DFT results

r²SCAN predicts that Li2GeO3 [#36] has a ΔEf of -2.1 eV per atom.
DD-r²SCANH with spin-orbit coupling gives PbSi2O5 [C2] a DD-r²SCANH direct–fundamental gap difference Eg,dir − Eg of 0.68 eV.
r²SCAN gives LuTiNbO6 [#143] a net magnetization of 0.0 μ_B/atom.
r²SCAN gives Zr2Ga3 [#43] a coherence length ξ of the defect-free superconductor of 3395 nm, a r2SCAN London penetration depth λL in the clean limit of 69 nm, a r2SCAN product λ⟨ω²⟩ of EPC constant and mean square phonon frequency of 129 meV² and a logarithmic average phonon frequency ω_log in r2SCAN of 16.6 meV.
HSE predicts that zircon-type ScAsO4 [I41/amd] has a computed direct band gap of 6.05 eV.
r²SCAN+rVV10 predicts that CsBS2 [I4/mcm] has a ΔEf of -1.0 eV per atom.
r²SCAN predicts that Cs2KInCl6 [#12] has a computed energy gap of 4.3 eV.
r²SCAN with the coupling to phonons predicts that SrSiH [#166] has an electronic specific heat coefficient γ calculated with r2SCAN of 1.62 mJ/(mol K²).
r²SCAN predicts that post-perovskite CaSnO3 has a total (electronic + ionic) dielectric constant of 12. Measurements on CaSnO3 (Pnma) find a static permittivity of 14 (ceramic).
r²SCAN+rVV10 gives NaGeH(OH) [R-3m] a net magnetization of 0.0 μ_B/atom.
r²SCAN, averaged at 300 K predicts that double perovskite Ba2CdTeO6 has an average hole effective mass of 2.50 m_e.
r²SCAN, for the best-conducting or the mean polarisation gives ScAlB4 [#55] (remark: above a zero of ε1 at 3.78 eV that is too damped to count) a lowest plasmon excitation energy (polarization-averaged or polarized along the best-conducting direction) of 20.78 eV.
HSE predicts that Hg2BOF3 [#62] has a computed direct band gap of 3.25 eV.
HSE predicts that PbSnF4 [#39] has a computed direct band gap of 4.41 eV and a computed band gap with SOC of 4.20 eV. In the lab, PbSnF4 (fluorite, Fm-3m) shows a band gap of 3.5 eV (quenched to room temperature).
r²SCAN+rVV10 predicts that Rh3InPb2 [#194] has a plasma frequency maximized over polarization directions of 6.26 eV and a plasma frequency anisotropy (ωp,max − ωp,min) of 4.28 eV.
HSE gives SnO [#15] a computed direct band gap of 1.55 eV. Experimentally, SnO (P4/nmm) has a smallest direct gap of 2.27 eV.